HSE06-D3(BJ)//r2SCAN+rVV10 predicts that the etch step (*Si)2(*SiBr)SiBr → (*Si)2SiBr2 + *Si (Br moving from its neighbour; once the site has reacted with 1 Br2) on bare Si(100)-p(2×2) buckled-dimer surface (A = 1.18 nm² per surface cell) (remark: r2SCAN+rVV10 missed its lab check on barriers; other bonds change too; the product isn't quite the equation's) has a reverse reaction barrier of 1.29 eV.
HSE06-D3(BJ)//r2SCAN+rVV10 with a CCSD(T) cluster correction predicts that the etch step (*O)SiF3 + HCOOH(g) → *OH + SiF3(OCHO)(g) (HCOOH breaking the last Si-O back bond; once the site has reacted with 2 HF) on SiO2 (amorphous, OH surface density 4.1/nm²) (initial d(Si-F) = 1.56, 1.57, 1.57 Å and d(Si-O) = 1.60 Å at the reacting Si, 1.60 Å bond broken, cell area 1.45 nm²) (remark: r2SCAN+rVV10 missed its lab check on barriers; a higher saddle may lie on the way; one patch of a glass that a learned potential made; one site of one small amorphous model; the saddle covers only a later part of the step; the saddle covers only part of the step; the surface is metastable, as it has a lower form) has a reverse activation barrier with respect to the adsorbed final state of 0.16 eV.